With HSE06 on r2SCAN geometries, we obtain for an O atom (bonded to 2 In and 1 Ga; 3.46 Å from the defect) at an O vacancy with one H 3.2 Å away (charge -1; as H on metal; the missing O was bonded to 3 In and 1 Ga; the metals nearest to the vacant site are Ga at 1.7 Å, In at 1.8 Å, In at 2.5 Å, Ga at 3.6 Å and Ga at 3.7 Å) in amorphous InGaO_x (In/Ga = 1/1) (remark: such values missed their lab check; a learned potential made the glass; metals trap two of the electrons, and in HSE06 such forms are almost never as stable as charge +1) a C_Q(¹⁷O) of 5.63 MHz.
With LAK on r2SCAN geometries, we obtain for an O atom (bonded to 3 Ga at 1.84 to 1.89 Å) (the higher in coupling of 2 such) in amorphous InGaO_x (In/Ga = 1/5) (defect-free quenched configuration #8) (remark: such values missed their lab check; a learned potential made the glass) a C_Q(¹⁷O) of 4.27 MHz.
With LAK on r2SCAN geometries, we obtain for an O atom (bonded to 1 In and 3 Zn; 3.18 Å from the defect) at an O vacancy holding one H (charge +1; as H on metal; the missing O was bonded to 2 In and 1 Zn; nearest metals Zn at 2.0 Å, In at 2.1 Å, In at 2.5 Å, Zn at 2.8 Å and Zn at 3.2 Å) in amorphous InZnO_x (In/Zn = 1/5) (remark: such values missed their lab check; a learned potential made the glass) a C_Q(¹⁷O) of 2.55 MHz.
With HSE06 on r2SCAN geometries, we obtain for an O atom (bonded to 1 In, 1 Ga and 2 Zn; 3.69 Å from the defect) at an O vacancy (charge 0; the missing O was bonded to 3 Ga; nearest metals Ga at 1.6 Å, Ga at 2.5 Å, Zn at 2.6 Å, Ga at 2.6 Å and Ga at 3.3 Å) in a-In–Ga–Zn–O with cation ratio In:Ga:Zn = 1:3:2 (remark: such values missed their lab check; a learned potential made the glass) a C_Q(¹⁷O) of 3.83 MHz.
With LAK on r2SCAN geometries, we obtain for an O atom (bonded to 2 In and 2 Zn at 1.99 to 2.29 Å) in amorphous InZnO_x (In/Zn = 1/2) (defect-free quenched configuration #6) (remark: such values missed their lab check; a learned potential made the glass; the sign means little, as η is near 1) a C_Q(¹⁷O) of -0.68 MHz.
With LAK on r2SCAN geometries, we obtain for an O atom (of a hydroxyl; neighbours Zn at 2.00 Å (which has 4 O), In at 2.14 Å (5 O), In at 2.15 Å (5 O); H at 0.980 Å; 0.98 Å from the defect) at an O vacancy with two H 3.6 and 3.9 Å away (charge +2; as one H on metal and a hydroxyl; the missing O was bonded to 1 In and 3 Zn; the metals nearest to the vacant site are Zn at 1.7 Å, Zn at 2.2 Å, Zn at 2.2 Å, In at 2.5 Å and Zn at 3.0 Å) in a-In–Ga–Zn–O with cation ratio In:Ga:Zn = 2:1:3 (remark: such values missed their lab check; a learned potential made the glass) a C_Q(¹⁷O) of -5.89 MHz and a quadrupole asymmetry parameter η of 0.11.
With LAK on r2SCAN geometries, we obtain for an O atom (bonded to 2 Ga and 1 Zn; 3.21 Å from the defect) at an O vacancy (charge 0; the missing O was bonded to 2 Ga and 1 Zn; nearest metals Ga at 1.4 Å, Ga at 1.7 Å, Zn at 2.3 Å, Ga at 3.1 Å and Ga at 3.1 Å) in amorphous GaZnO_x (Ga/Zn = 2/1) (remark: such values missed their lab check; a learned potential made the glass) a C_Q(¹⁷O) of 4.61 MHz.
With HSE06 on r2SCAN geometries, we obtain for an O atom (bonded to 1 In, 1 Ga and 1 Zn; 2.04 Å from the defect) at interstitial H (charge +1; as a hydroxyl; nearest metals Zn at 2.3 Å, Ga at 2.4 Å, In at 2.6 Å, Ga at 3.0 Å and In at 3.0 Å) in a-In–Ga–Zn–O with cation ratio In:Ga:Zn = 3:2:1 (remark: such values missed their lab check; a learned potential made the glass) a C_Q(¹⁷O) of -4.40 MHz.